When the (110) facet of orthorhombic perovskite CrCaO3 is calculated with r²SCAN, the semilocal EA is 4.77 eV and the ionisation energy I at the semilocal level is 5.16 eV.
When VY2O5 (C2/c) is calculated with HSE, the calculated bandgap energy is 2.76 eV.
We ran r2SCAN+U on VMg2O3 (P-3m1) and found that its calculated bandgap energy is 2.45 eV.
When Ba2GeAs2 (P2_1/c) is calculated with HSE, the calculated minimum direct energy gap is 1.17 eV and the calculated band gap with SOC is 0.91 eV.